DFT results

Compound	Symmetry	Case	Functional	Remark	Defect formation energy [eV]
RbGeO6I	P312	neutral interstitial Ge (Ge_i), relative to the pure elements, supercell of 27 atoms	OFR2	doubtful: it includes the strain energy of another functional's geometry	0.5
CdHg7S3Te5	P1	neutral missing S atom (v_S) (site 2 of 3), relative to the pure elements, supercell of 32 atoms	r2SCAN meta-GGA	-	1.0
Pt4NiCuAl9	Cm	neutral Pt vacancy (site 1 of 4), 45-atom cell, from the pure elements	DFT (PBEsol)	doubtful	2.2
YZr2Cu9	R-3m	neutral Cu vacancy (site 3 of 3), 36-atom cell, from the pure elements	r2SCAN meta-GGA	-	1.6
Si4C3Ge	Pmc2_1	neutral missing Ge atom (v_Ge), relative to the pure elements, supercell of 32 atoms	LDA+SOC	doubtful: it includes the strain energy of another functional's geometry	2.8
In2Ga2Al3As7	Cm	neutral missing As atom (v_As) (site 2 of 7), relative to the pure elements, supercell of 56 atoms	HSE06 hybrid DFT	doubtful: it includes the strain energy of another functional's geometry	2.5
CaSb3	C2/m	neutral antisite Ca on the Sb sublattice (Ca_Sb) (3-fold site), Sb-rich case, periodic cell with 32 atoms	r2SCAN meta-GGA	-	1.0
TiAlV2C4	P-1	neutral V vacancy, 32-atom cell, from the pure elements	HSE06 hybrid DFT	doubtful: it includes the strain energy of another functional's geometry	7.5
InGa3AlN5	R3m	neutral antisite In on the Ga sublattice (In_Ga) (site 3 of 3), relative to the pure elements, supercell of 40 atoms	DFT (PBEsol)	-	1.5
GaAl5N4P2	P3m1	neutral missing Al atom (v_Al) (site 1 of 5), relative to the pure elements, supercell of 36 atoms	PET-OMat-S (machine-learned potential)	-	4.6
Cs2LiPO4	Cmc2_1	neutral interstitial H atom (H_i), relative to the pure elements, supercell of 32 atoms	DFT (PBEsol)	doubtful: the cell's symmetry or starting geometry may have kept it from a lower structure	3.1
Pd3Tl2Se2	R-3m	neutral missing Pd atom (v_Pd), relative to the pure elements, supercell of 28 atoms	DFT (PBEsol)	-	0.7
BaPd2PSb	I4/mmm	neutral missing Pd atom (v_Pd) (next to 4 Sb), relative to the pure elements, supercell of 30 atoms	BLYP	doubtful: it includes the strain energy of another functional's geometry	0.7
Fe3Pt4PdNi4	Pm	neutral interstitial C atom (C_i), relative to the pure elements, supercell of 24 atoms	PET-OMat-S (machine-learned potential)	-	1.0
La2CoAl8	P4/mmm	neutral missing Al atom (v_Al) (site 3 of 3), relative to the pure elements, supercell of 33 atoms	r²SCAN+rVV10+SOC	doubtful: it includes the strain energy of another functional's geometry	1.7
pentatitanium trisilicide	I4/mcm	neutral missing Ti atom (v_Ti) (14-fold site), Si-rich case, periodic cell with 32 atoms	r2SCAN meta-GGA	-	1.7